Relaxed structures from a DFT study of the reaction Ge-S + NH3 → Ge-NH2 + H-S of one molecule with one Ge-S bond in amorphous GeS2

They can include metastable forms, forms that only their symmetry keeps from distorting, and reference structures, such as a clean host or a free molecule. Many lattices were held, and may come from another functional. Learned potentials proposed many of the starting structures, and made any amorphous part.

A cell of the film with the gas or its products, at a minimum along the reaction's path (34 Ge, 3 H, 1 N and 68 S atoms), relaxed in r2SCAN+rVV10:
106
Lattice="14.9965 0.2922 0.1177 0.3114 13.8391 -0.1146 0.1406 -0.1104 13.7035" pbc="T T T"
S 12.087 0.307 0.231
Ge 11.532 5.258 0.319
S 3.239 3.449 0.387
Ge 1.583 1.529 0.518
S 12.622 10.331 0.523
S 6.148 5.398 0.675
S 1.662 9.661 0.73
S 8.585 1.746 0.837
S 9.495 5.416 1.127
S 3.097 13.737 1.068
Ge 14.839 4.749 1.42
Ge 12.536 12.349 1.413
Ge 10.456 0.826 1.661
S 14.918 2.558 1.894
Ge 4.777 4.17 1.924
S 4.972 8.791 1.954
Ge 9.243 3.45 2.126
S 12.884 5.501 2.102
Ge 5.949 6.845 2.413
S 1.364 5.51 2.547
S 10.624 12.667 2.538
S 6.12 12.152 2.64
S 14.448 12.554 2.577
S 5.129 2.095 2.653
S 8.365 9.125 2.815
S 14.19 8.77 2.934
S 11.026 2.497 3.036
Ge 6.353 10.025 3.216
S 4.507 5.595 3.6
S 7.812 7.313 3.604
S 7.862 4.202 3.686
Ge 0.275 6.896 3.934
Ge 14.329 10.793 3.92
Ge 6.611 2.481 4.277
S 7.825 0.652 4.587
Ge 6.551 12.936 4.7
S 1.102 10.959 5.044
S 12.392 11.035 4.951
S 2.022 7.454 5.199
S 12.076 7.195 5.283
S 5.994 9.918 5.438
S 13.831 6.222 5.525
S 4.621 13.557 5.64
S 0.954 1.642 5.856
S 7.48 11.278 5.865
S 5.644 3.283 6.124
Ge 12.391 9.229 6.24
Ge 1.137 9.145 6.319
S 12.499 3.022 6.512
S 9.126 3.318 6.508
S 10.454 9.938 7.112
S 2.835 4.433 7.158
Ge 14.21 1.872 7.393
S 13.939 13.592 7.527
Ge 7.246 2.774 7.578
S 8.994 6.585 7.573
S 14.215 9.084 7.584
S 2.815 9.828 7.618
Ge 1.975 2.451 7.676
Ge 10.757 2.6 7.817
Ge 5.223 13.844 7.781
S 7.022 0.661 8.232
S 10.16 0.535 8.333
Ge 9.716 8.452 8.567
S 3.236 1.066 8.896
H 14.956 11.141 8.919
S 0.193 2.608 9
S 4.714 6.915 8.97
S 5.339 11.989 9.027
Ge 3.06 5.419 9.134
Ge 12.403 13.82 9.184
Ge 3.032 8.347 9.288
S 7.054 3.996 9.444
Ge 8.88 5.281 9.376
H 1.487 11.077 9.41
S 1.37 6.854 9.453
S 7.831 9.193 9.455
S 10.83 4.112 9.553
N 0.499 10.99 9.659
S 11.457 8.024 9.862
H 0.388 10.146 10.237
S 12.541 12.028 10.392
S 12.672 1.75 10.49
S 3.187 3.866 10.715
Ge 14.767 12.991 10.685
S 8.642 12.576 10.76
S 3.25 9.698 11.036
Ge 6.382 12.664 10.963
Ge 8.242 10.436 11.271
S 8.682 6.127 11.441
Ge 10.65 2.447 11.484
Ge 10.344 7.603 11.722
S 5.211 0.568 12.035
S 14.984 8.703 11.989
S 1.601 1.224 12.085
S 6.242 10.751 12.17
Ge 3.444 13.2 12.364
Ge 2.124 8.469 12.538
Ge 2.506 4.858 12.609
S 9.59 9.45 12.727
S 0.305 4.754 12.805
S 12.294 3.407 12.897
S 3.549 6.78 12.887
S 15.304 12.443 12.862
S 12.034 7.115 13.056
Ge 14.868 10.399 13.476

A cell of the film with the gas or its products, at a minimum along the reaction's path (34 Ge, 3 H, 1 N and 68 S atoms), relaxed in r2SCAN+rVV10:
106
Lattice="14.9965 0.2922 0.1177 0.3114 13.8391 -0.1146 0.1406 -0.1104 13.7035" pbc="T T T"
Ge 11.612 5.268 0.298
S 3.332 3.623 0.385
S 12.513 10.395 0.434
Ge 1.709 1.653 0.502
S 8.452 1.955 0.807
S 6.214 5.524 0.781
S 1.626 10.202 0.788
S 9.589 5.524 1.138
S 3.187 13.862 1.121
Ge 12.26 12.392 1.297
Ge 14.905 4.824 1.394
Ge 10.258 0.893 1.576
S 15.026 2.637 1.871
Ge 4.799 4.311 1.997
Ge 9.248 3.574 2.133
S 12.931 5.502 2.095
S 4.958 8.882 2.067
S 10.356 12.72 2.42
S 14.182 12.694 2.406
S 1.393 5.636 2.517
Ge 5.987 6.961 2.52
S 6.045 12.247 2.703
S 5.129 2.25 2.763
S 14.112 8.833 2.765
S 11.008 2.492 2.946
S 8.361 9.281 2.85
Ge 6.336 10.135 3.298
S 4.548 5.705 3.702
S 7.875 7.454 3.655
Ge 14.147 10.884 3.709
S 7.969 4.314 3.787
Ge 0.235 7.028 3.841
Ge 6.664 2.615 4.34
S 7.831 0.737 4.515
S 12.184 11.069 4.731
Ge 6.54 13.054 4.738
S 0.898 11.155 4.803
S 11.997 7.212 5.036
S 1.934 7.675 5.112
S 13.766 6.296 5.375
S 6.015 10.027 5.518
S 4.647 13.71 5.721
S 7.493 11.406 5.902
Ge 12.246 9.249 5.993
Ge 0.987 9.398 6.141
S 1.357 1.427 6.182
S 5.889 3.365 6.294
S 12.886 2.623 6.531
S 9.448 3.086 6.478
S 10.328 9.825 7.007
S 2.841 4.623 7.23
S 14.047 9.173 7.325
S 9.282 6.323 7.537
S 2.578 10.109 7.487
Ge 7.546 2.606 7.578
Ge 14.576 1.651 7.66
Ge 11.083 2.384 7.794
Ge 2.248 2.582 7.889
Ge 5.056 0.086 7.954
S 14.432 13.338 7.954
S 7.263 0.467 8.109
S 10.518 0.348 8.415
Ge 9.771 8.281 8.494
S 4.232 7.513 9.005
H 15.014 10.535 8.997
S 5.264 12.006 8.986
S 3.877 1.594 9.084
Ge 2.908 5.803 9.14
H 11.519 11.262 9.111
S 0.429 2.582 9.196
Ge 2.213 8.793 9.313
Ge 9.243 5.043 9.36
S 7.846 8.899 9.388
Ge 12.708 13.587 9.369
S 7.482 3.7 9.517
S 11.24 3.926 9.499
S 0.994 6.901 9.481
N 0.59 10.028 9.7
S 11.542 8.048 9.809
S 12.249 11.585 10.205
Ge 1.481 11.715 10.414
H 14.959 9.892 10.507
S 8.63 12.34 10.649
S 3.351 4.284 10.75
S 12.984 1.382 10.793
Ge 6.385 12.475 10.921
S 3.061 9.922 11.173
Ge 8.219 10.207 11.17
S 8.978 5.889 11.405
Ge 10.916 2.322 11.482
Ge 10.471 7.526 11.673
S 6.206 10.511 12.034
S 5.375 0.379 12.129
S 1.802 1.307 12.076
S 14.963 12.399 12.29
Ge 3.522 13.244 12.448
S 14.992 8.546 12.47
Ge 2.585 5.102 12.666
S 9.532 9.268 12.69
S 0.394 4.801 12.782
Ge 2.112 8.673 12.825
S 12.441 3.41 12.919
S 12.155 7.108 13.021
S 3.565 7.034 13.198
Ge 14.789 10.564 13.463
S 11.942 0.204 13.78

A cell of the film after the reaction (34 Ge, 3 H, 1 N and 68 S atoms), relaxed in r2SCAN+rVV10:
106
Lattice="14.9965 0.2922 0.1177 0.3114 13.8391 -0.1146 0.1406 -0.1104 13.7035" pbc="T T T"
S 12.531 10.243 0.06
S 14.972 6.262 0.296
S 3.086 3.733 0.519
Ge 11.631 5.073 0.472
S 1.469 9.848 0.491
Ge 1.739 1.893 0.587
S 8.181 1.488 0.818
S 9.446 4.947 0.837
S 6.031 5.255 0.77
S 3.063 13.826 1.029
Ge 12.224 12.139 1.122
Ge 10.036 0.464 1.47
S 14.871 2.58 1.78
Ge 14.673 4.844 1.899
S 5.018 8.714 1.872
Ge 9.102 3.14 2.04
Ge 4.638 4.144 2.126
S 10.259 12.235 2.193
S 14.087 12.427 2.312
Ge 5.953 6.77 2.432
S 12.538 5.077 2.516
S 6.123 12.073 2.589
S 8.39 9.074 2.811
S 10.832 2.019 2.856
S 4.95 2.09 2.937
S 14.134 8.661 2.896
Ge 6.356 9.941 3.167
S 0.99 5.068 3.507
S 7.873 7.225 3.54
S 7.92 4.061 3.672
S 4.519 5.655 3.751
Ge 13.998 10.734 3.776
Ge 6.613 2.431 4.383
Ge 15.009 7.2 4.384
S 7.829 0.574 4.53
Ge 6.567 12.855 4.645
S 0.741 11.123 4.845
S 12.07 11.118 4.824
S 11.771 7.497 5.248
S 1.736 7.693 5.425
S 5.951 9.838 5.38
S 4.679 13.533 5.62
S 13.397 6.423 5.776
S 7.456 11.176 5.814
S 1.36 1.232 6.14
S 5.911 3.265 6.326
Ge 0.775 9.472 6.313
Ge 12.116 9.456 6.283
S 12.884 2.631 6.509
S 9.457 3.085 6.481
S 2.687 4.51 6.807
S 10.257 9.999 7.403
Ge 14.57 1.597 7.6
Ge 7.587 2.545 7.601
S 13.897 9.457 7.633
S 9.38 6.377 7.666
S 2.277 10.318 7.695
Ge 5.417 13.859 7.72
Ge 11.103 2.409 7.803
Ge 2.286 2.527 7.752
S 14.287 13.305 7.848
S 7.304 0.378 8.094
S 4.484 7.372 8.443
S 10.49 0.406 8.485
Ge 3.054 5.605 8.736
Ge 9.792 8.289 8.749
S 4.034 1.644 8.891
S 5.283 11.899 8.899
Ge 2.709 8.565 8.969
S 0.498 2.538 9.093
S 1.232 6.946 9.137
H 1.196 12.691 9.124
H 2.872 12.841 9.128
H 11.466 11.279 9.239
Ge 9.288 5.014 9.432
Ge 12.688 13.61 9.392
S 7.519 3.66 9.529
S 11.287 3.917 9.529
S 7.806 8.799 9.588
N 2.026 12.87 9.695
S 11.524 8.069 10.132
S 3.422 4.188 10.269
S 12.181 11.667 10.322
S 13.105 1.365 10.797
S 8.554 12.26 10.751
Ge 6.31 12.312 10.866
S 3.12 9.746 10.963
Ge 2.134 11.905 11.215
Ge 8.155 10.123 11.345
S 8.942 5.818 11.48
Ge 11.15 2.39 11.643
S 14.933 8.666 11.701
Ge 10.404 7.444 11.946
S 5.258 0.272 12.053
S 1.758 1.422 12.1
S 6.1 10.47 12.127
S 15.045 12.377 12.103
Ge 1.847 4.852 12.44
Ge 1.974 8.361 12.485
Ge 3.459 13.565 12.495
S 3.336 6.713 12.566
S 12.771 3.645 12.748
S 9.366 9.183 12.921
Ge 14.758 10.403 13.086
S 11.886 7.107 13.537
S 12.07 13.803 13.527

A cell of the film after the gas was taken out (34 Ge and 68 S atoms), relaxed in r2SCAN+rVV10:
102
Lattice="14.9965 0.2922 0.1177 0.3114 13.8391 -0.1146 0.1406 -0.1104 13.7035" pbc="T T T"
S 11.731 0.231 0.146
S 3.319 3.653 0.342
Ge 11.625 5.158 0.323
Ge 1.768 1.669 0.457
S 12.419 10.319 0.454
S 6.199 5.5 0.711
S 8.371 1.905 0.82
S 1.454 9.83 0.777
S 2.981 0.057 1.156
S 9.602 5.433 1.163
Ge 14.926 4.817 1.448
Ge 12.171 12.3 1.37
Ge 10.148 0.8 1.604
S 0.1 2.329 1.742
S 5.069 8.914 1.851
Ge 4.777 4.352 1.98
S 12.917 5.388 2.145
Ge 9.193 3.501 2.16
Ge 6.026 6.99 2.407
S 10.226 12.621 2.431
S 1.367 5.653 2.61
S 6.08 12.264 2.608
S 14.029 12.611 2.58
S 5.027 2.304 2.809
S 8.417 9.302 2.834
S 14.01 8.778 2.897
S 10.904 2.375 3.004
Ge 6.37 10.148 3.183
S 4.555 5.81 3.633
S 7.896 7.462 3.581
S 7.913 4.314 3.783
Ge 13.992 10.809 3.878
Ge 15.166 7.289 4.081
Ge 6.599 2.632 4.364
S 7.777 0.757 4.504
Ge 6.507 13.045 4.666
S 0.77 11.044 4.945
S 12.033 10.96 4.886
S 11.94 7.123 5.179
S 1.835 7.649 5.296
S 5.96 10.018 5.391
S 13.73 6.243 5.504
S 4.605 13.679 5.646
S 7.437 11.384 5.83
S 1.281 1.618 5.91
Ge 12.127 9.153 6.176
S 5.83 3.355 6.331
Ge 0.797 9.321 6.338
S 12.723 2.808 6.451
S 9.349 3.067 6.516
S 2.82 4.633 7.143
S 10.149 9.695 7.075
Ge 14.495 1.785 7.386
S 14.336 13.477 7.499
Ge 7.468 2.569 7.623
S 13.887 9.183 7.562
Ge 2.204 2.567 7.719
S 9.262 6.212 7.653
Ge 11.01 2.356 7.783
S 2.199 10.223 7.788
Ge 5.313 13.854 7.771
S 7.2 0.415 8.089
S 10.479 0.278 8.364
Ge 9.663 8.192 8.609
S 4.418 7.356 8.844
S 5.226 11.933 8.914
S 3.735 1.489 8.968
S 0.385 2.578 9.008
Ge 2.933 5.711 9.085
Ge 12.768 13.552 9.105
Ge 2.648 8.655 9.3
Ge 9.194 4.933 9.466
S 1.146 6.994 9.495
S 7.72 8.719 9.515
S 7.412 3.607 9.594
S 11.178 3.785 9.573
S 11.442 8.08 9.922
S 13.009 11.715 10.234
S 13.104 1.332 10.621
S 8.613 12.167 10.6
S 3.262 4.189 10.69
Ge 6.369 12.408 10.841
Ge 15.06 12.913 10.771
S 2.914 10.009 11.045
Ge 8.121 10.082 11.243
Ge 11.013 2.111 11.55
S 8.971 5.761 11.514
Ge 10.423 7.448 11.774
S 5.376 0.369 11.966
S 1.776 1.282 12.027
S 14.835 8.883 11.988
S 6.101 10.501 12.039
Ge 3.534 13.207 12.379
Ge 2.533 5.095 12.604
Ge 1.958 8.68 12.567
S 0.345 4.893 12.837
S 9.372 9.123 12.814
S 12.493 3.317 12.927
S 3.484 7.062 12.89
S 15.112 12.653 13.038
S 12.16 7.009 13.055
Ge 14.678 10.543 13.489

A cell of the film with the gas or its products, at a minimum along the reaction's path (34 Ge, 3 H, 1 N and 68 S atoms), relaxed in r2SCAN+rVV10:
106
Lattice="13.929 0.1517 0.3745 0.147 13.489 0.2666 0.3714 0.2651 14.7419" pbc="T T T"
Ge 6.321 1.302 0.624
S 11.989 2.003 0.926
S 3.087 2.826 0.944
S 1.319 10.806 0.891
S 9.948 7.875 1.391
S 4.66 5.832 1.628
Ge 2.596 6.675 1.731
S 8.246 5.042 2.089
S 13.075 8.406 2.255
S 11.801 5.034 2.521
S 1.063 0.727 2.581
Ge 0.91 9.415 2.58
S 1.231 5.175 2.655
Ge 12.786 1.008 2.771
S 6.029 1.894 2.771
Ge 9.96 6.228 2.914
S 11.866 12.537 2.915
S 2.808 8.379 3.132
Ge 13.273 6.464 3.323
S 7.239 8.895 3.372
S 4.886 11.791 4.081
S 8.179 12.487 4.222
Ge 6.216 13.581 4.305
S 3.107 3.025 4.406
S 5.987 7.597 4.351
S 0.582 10.575 4.44
Ge 6.832 10.755 4.526
Ge 1.381 1.634 4.594
S 10.743 9.869 4.56
S 11.996 1.872 4.699
Ge 12.388 11.376 4.755
S 9.587 6.688 5.008
S 13.509 3.06 5.393
S 13.107 6.756 5.515
Ge 11.3 8.104 5.813
S 5.827 1.072 6.047
S 5.398 4.771 6.095
S 2.162 13.35 6.065
Ge 3.347 3.919 6.422
Ge 6.08 8.158 6.542
S 12.196 12.591 6.639
S 7.093 10.126 6.68
S 1.861 5.558 6.751
Ge 3.808 0.602 6.885
S 3.96 8.649 7.057
H 9.419 9.062 7.248
H 9.272 7.43 7.383
N 9.961 8.194 7.368
S 12.787 9.005 7.441
S 9.511 3.884 7.776
S 3.172 2.415 8.05
Ge 2.985 6.961 8.097
S 7.2 6.964 8.105
Ge 12.037 10.92 8.114
Ge 5.935 5.135 8.213
H 10.439 8.213 8.274
S 4.496 12.29 8.321
S 8.284 0.425 8.891
S 11.859 0.85 9.233
S 10.111 10.991 9.219
Ge 8.421 2.609 9.264
S 12.66 4.414 9.273
S 1.408 8.016 9.303
S 6.337 3.354 9.485
S 4.235 5.758 9.481
Ge 10.498 4.552 9.672
S 13.619 11.04 9.78
Ge 3.09 11.951 10.02
Ge 13.695 13.145 10.044
S 1.501 0.263 10.091
Ge 10.197 13.022 10.229
S 9.811 6.583 10.268
S 1.647 4.523 10.389
Ge 2.503 9.552 10.512
S 4.516 8.746 10.855
S 9.641 3.026 11.071
Ge 13.446 4.591 11.366
S 7.43 10.159 11.516
S 4.397 12.363 11.804
S 3.751 2.239 12.066
S 13.048 6.642 12.153
Ge 5.301 10.352 12.171
S 12.803 2.637 12.291
Ge 2.64 4.155 12.335
Ge 10.835 6.828 12.257
S 1.329 10.024 12.371
S 10.427 12.897 12.365
S 10.614 8.981 12.736
S 4.237 5.597 12.868
Ge 8.143 12.87 13.315
Ge 8.483 9.411 13.363
S 10.194 5.28 13.706
S 1.044 4.359 13.903
S 1.394 0.569 14.013
S 7.392 7.548 13.976
Ge 3.447 1.496 14.134
Ge 14.002 2.522 14.187
Ge 2.6 9.629 14.184
S 6.759 3.55 14.292
S 4.829 9.924 14.304
S 2.038 7.518 14.535
Ge 4.842 4.55 14.762
S 8.537 11.033 14.801
S 8.642 0.725 14.941
S 5.218 13.586 14.969
Ge 9.069 6.616 15.084

A cell of the film with the gas or its products, at a minimum along the reaction's path (34 Ge, 3 H, 1 N and 68 S atoms), relaxed in r2SCAN+rVV10:
106
Lattice="13.929 0.1517 0.3745 0.147 13.489 0.2666 0.3714 0.2651 14.7419" pbc="T T T"
Ge 6.295 1.312 0.633
S 11.937 1.876 0.895
S 3.041 2.806 0.947
S 1.349 10.835 0.979
S 9.809 7.803 1.334
S 4.615 5.818 1.624
Ge 2.553 6.669 1.695
S 8.151 4.898 1.883
S 12.995 8.436 2.151
S 11.746 4.987 2.415
S 1.131 5.177 2.55
S 0.991 0.688 2.601
Ge 0.844 9.369 2.573
Ge 9.836 6.079 2.747
Ge 12.711 0.908 2.771
S 5.99 1.949 2.763
S 11.795 12.419 2.946
Ge 13.179 6.478 3.192
S 2.726 8.322 3.157
S 7.228 9.002 3.408
Ge 6.037 0.168 4.065
S 4.873 11.859 4.125
S 5.902 7.752 4.35
S 8.159 12.592 4.304
S 2.962 3.099 4.405
S 0.483 10.45 4.481
Ge 1.278 1.652 4.598
Ge 6.828 10.843 4.6
S 11.882 1.805 4.667
S 10.605 9.76 4.676
S 9.315 6.446 4.828
Ge 12.287 11.232 4.786
S 13.367 3.037 5.347
S 12.982 6.789 5.385
Ge 10.974 7.722 5.621
S 5.749 1.205 6.037
S 5.276 4.876 6.05
S 2.1 13.393 6.086
Ge 3.241 4.008 6.416
Ge 6.066 8.24 6.558
S 12.237 12.538 6.647
S 7.1 10.184 6.729
S 1.783 5.664 6.814
Ge 3.744 0.691 6.878
S 3.943 8.717 7.118
H 9.477 7.136 7.359
N 10.451 7.447 7.352
S 12.96 9.112 7.538
S 9.503 3.967 7.72
S 3.084 2.497 8.037
S 7.234 6.976 8.016
H 10.523 8.248 7.972
Ge 5.915 5.187 8.155
Ge 2.982 7.02 8.153
Ge 12.085 11.008 8.243
S 4.49 12.404 8.326
H 12.605 8.432 8.65
S 8.307 0.464 8.821
S 11.844 0.879 9.187
Ge 8.424 2.66 9.184
S 10.106 10.996 9.209
S 6.306 3.331 9.33
S 12.628 4.462 9.258
S 4.256 5.797 9.492
S 1.44 8.025 9.453
Ge 10.458 4.667 9.619
S 13.559 11.144 10.006
Ge 3.102 12.031 10.03
S 1.522 0.361 10.107
Ge 10.182 13.056 10.21
Ge 13.674 13.26 10.168
S 9.803 6.692 10.26
S 1.62 4.5 10.384
Ge 2.519 9.636 10.566
S 4.523 8.807 10.903
S 9.588 3.123 11.008
Ge 13.413 4.58 11.35
S 7.449 10.238 11.485
S 4.44 12.439 11.795
S 3.747 2.236 12.073
S 13.049 6.637 12.151
Ge 10.835 6.847 12.228
Ge 5.329 10.427 12.182
S 12.758 2.623 12.28
Ge 2.597 4.129 12.334
S 10.403 12.963 12.348
S 1.367 10.159 12.425
S 10.639 8.997 12.755
S 4.167 5.594 12.88
Ge 8.494 9.433 13.31
Ge 8.118 12.889 13.325
S 10.2 5.263 13.636
S 7.363 7.545 13.797
S 0.995 4.318 13.9
S 1.38 0.538 13.996
Ge 3.426 1.478 14.135
Ge 13.963 2.474 14.177
S 6.686 3.524 14.233
Ge 2.636 9.706 14.223
S 4.863 10.019 14.328
S 2.049 7.589 14.5
Ge 4.789 4.534 14.759
S 8.521 11.027 14.784
Ge 8.973 6.559 14.945
S 8.614 0.722 14.968
S 5.199 13.581 14.994

A cell of the film after the reaction (34 Ge, 3 H, 1 N and 68 S atoms), relaxed in r2SCAN+rVV10:
106
Lattice="13.929 0.1517 0.3745 0.147 13.489 0.2666 0.3714 0.2651 14.7419" pbc="T T T"
Ge 6.308 1.303 0.632
S 1.347 10.857 0.866
S 11.995 2.151 0.988
S 3.05 2.839 0.983
S 9.966 7.689 1.375
S 4.63 5.799 1.729
Ge 2.6 6.726 1.806
S 8.26 4.849 2.055
S 13.128 8.407 2.068
Ge 0.888 9.461 2.519
S 1.026 0.745 2.615
Ge 12.754 1.064 2.799
S 5.995 1.915 2.768
S 11.82 5.015 2.848
S 1.185 5.317 2.842
S 11.764 12.652 2.8
Ge 9.881 6.096 2.927
S 2.794 8.479 3.155
S 7.102 8.894 3.243
Ge 13.231 6.632 3.382
S 10.577 9.845 3.853
S 4.809 11.813 4.045
S 8.107 12.479 4.123
S 5.906 7.592 4.287
Ge 6.159 13.59 4.278
S 3.043 3.043 4.421
S 0.363 10.557 4.38
Ge 6.752 10.754 4.422
Ge 12.165 11.287 4.514
Ge 1.345 1.629 4.641
S 11.986 1.728 4.814
S 9.321 6.66 5.01
Ge 10.873 8.201 5.292
S 13.444 2.979 5.521
S 12.901 7.324 5.52
S 5.795 1.078 6.017
S 5.381 4.778 6.042
S 2.134 13.332 6.078
Ge 3.348 3.91 6.442
Ge 6.144 8.113 6.484
H 9.475 9.644 6.628
S 7.09 10.123 6.562
S 11.737 12.03 6.577
S 1.893 5.566 6.844
Ge 3.797 0.574 6.888
N 10.31 9.1 6.902
S 4.063 8.607 7.131
H 10.007 8.411 7.601
S 9.639 3.819 7.678
S 7.418 6.885 7.888
Ge 11.684 10.258 8
S 3.174 2.39 8.059
Ge 6.085 5.096 8.127
Ge 3.122 6.903 8.172
S 4.528 12.232 8.249
S 12.528 8.226 8.49
S 8.466 0.283 8.803
Ge 8.559 2.48 9.122
S 13.975 10.947 9.072
S 12.712 4.399 9.248
S 12.011 0.725 9.26
S 6.458 3.214 9.273
S 4.439 5.692 9.486
S 1.603 7.906 9.461
Ge 10.536 4.52 9.606
S 10.299 10.777 9.653
Ge 13.866 12.919 9.726
H 12.694 8.56 9.784
Ge 3.196 11.907 10.004
S 9.771 6.519 10.234
Ge 10.359 12.951 10.26
S 1.68 13.593 10.342
S 1.7 4.503 10.393
Ge 2.65 9.537 10.555
S 9.713 2.941 10.964
S 4.639 8.702 10.973
Ge 13.485 4.562 11.34
S 7.542 10.129 11.596
S 4.55 12.367 11.745
S 3.745 2.228 12.105
S 13.021 6.596 12.142
Ge 10.797 6.718 12.22
Ge 5.409 10.361 12.213
S 12.833 2.631 12.295
Ge 2.662 4.158 12.356
S 1.438 10.04 12.381
S 10.447 12.997 12.423
S 4.259 5.595 12.9
S 10.643 8.839 12.853
Ge 8.18 12.82 13.352
Ge 8.526 9.35 13.455
S 10.158 5.133 13.644
S 1.055 4.403 13.909
S 7.388 7.492 14.043
S 1.359 0.601 14.059
Ge 3.424 1.505 14.175
Ge 13.997 2.572 14.211
Ge 2.688 9.664 14.2
S 6.73 3.56 14.312
S 4.905 10.009 14.361
S 2.152 7.541 14.556
Ge 4.817 4.557 14.812
S 8.632 10.989 14.872
S 8.632 0.732 14.958
Ge 9.065 6.452 15.048
S 5.197 13.593 14.996

A cell of the film with the gas or its products, at a minimum along the reaction's path (34 Ge, 3 H, 1 N and 68 S atoms), relaxed in r2SCAN+rVV10:
106
Lattice="14.2272 -0.506 -0.2694 -0.4962 14.2241 -0.0402 -0.2698 -0.0432 13.937" pbc="T T T"
H 10.359 12.562 -0.011
Ge 9.911 1.573 0.14
Ge 12.751 3.21 0.181
Ge 2.484 8.849 0.186
Ge 6.869 1.417 0.311
N 10.884 11.875 0.534
H 11.876 12.126 0.47
S 8.392 10.163 0.682
S 13.53 1.186 0.775
S 4.757 1.49 0.895
S -0.073 5.345 1.087
S 8.656 6.351 1.059
S 11.782 8.791 1.19
S 10.89 3.329 1.368
Ge 11.017 6.229 1.364
S 5.706 8.086 1.521
H 10.594 11.952 1.514
S 5.414 11.858 1.655
Ge 7.95 8.259 1.804
S 8.336 1.077 1.854
S 5.409 4.903 1.974
S -0.258 12.143 2.346
S 2.649 9.386 2.38
Ge 4.843 9.852 2.489
Ge 4.545 2.958 2.577
S 2.342 2.592 2.697
Ge 12.606 10.104 2.874
S 2.095 6.191 3.619
S 11.41 6.338 3.689
S 10.738 10.858 3.845
Ge 5.9 12.224 3.783
S 13.61 3.407 3.891
Ge 1.257 11.216 3.879
S 12.014 0.126 3.966
S 8.298 8.491 3.99
S 8.068 12.629 3.979
Ge 6.225 4.881 4.078
Ge 1.606 4.086 4.169
S 8.414 4.694 4.351
S -0.252 9.502 4.439
S 5.552 2.809 4.549
S 4.629 13.88 4.508
Ge 9.462 6.673 4.593
S 5.302 10.243 4.627
Ge 13.091 1.678 5.198
Ge 11.418 12.497 5.185
S 5.409 6.523 5.359
Ge 3.222 6.125 5.541
S 8.273 1.254 6.061
S 13.351 11.928 6.142
Ge 8.114 13.267 6.105
S 2.557 4.087 6.194
S 0.714 1.323 6.406
S 11.479 2.387 6.549
S 9.528 7.428 6.734
Ge 4.785 13.44 6.682
S 13.03 5.841 6.926
S 2.477 7.764 6.875
S 2.893 12.318 6.923
S 10.055 12.641 6.971
S 6.556 12.204 7.285
S 13.539 13.636 7.277
S 7.019 4.04 7.611
Ge 7.179 1.843 7.892
Ge 12.393 3.92 7.882
S 5.104 0.993 8.025
Ge 11.204 6.625 7.962
S 5.711 8.353 8.232
Ge 3.756 7.443 8.665
S 10.691 4.721 9.07
S 3.832 5.258 9.085
S 0.768 10.987 9.09
Ge 2.64 12.192 9.117
S -0.225 3.276 9.21
S 11.973 8.247 9.326
S 8.572 9.307 9.34
Ge 5.946 4.655 9.477
S 8.468 1.343 9.678
S 2.559 -0.096 10.089
Ge 6.902 8.065 10.088
S 4.568 11.536 10.052
S 2.619 8.352 10.353
S 7.37 5.933 10.629
S 5.228 2.924 10.717
Ge 10.3 8.863 10.686
S 0.238 11.111 11.065
S 13.352 -0.19 11.182
Ge 7.041 1.789 11.301
Ge -0.319 3.988 11.294
S 0.005 6.171 11.253
Ge 4.09 9.732 11.252
Ge 0.504 13.307 11.411
S 10.873 10.733 11.775
S 11.91 3.111 11.966
S 5.994 8.867 11.955
S 1.343 3.04 12.436
S 9.726 7.69 12.442
S 6.487 -0.017 12.469
S 7.777 3.021 13.078
Ge 0.221 1.234 13.175
S 3.242 10.52 13.16
Ge 0.535 6.53 13.363
S 1.133 13.779 13.512
S 0.058 8.692 13.661
Ge 10.12 9.762 13.662
S 2.75 6.679 13.751
